DFT results

Calculations on arsenic replacing sulfur in a sheet of GaS (1 in every 18 substituted) with HSE06@PBE yield a calculated largest energy gap near the Fermi level of 2.187 eV, a calculated highest occupied to lowest unoccupied eigenvalue gap of 0.784 eV and a highest spin magnetic moment among all atomic sites of 0.187 μB.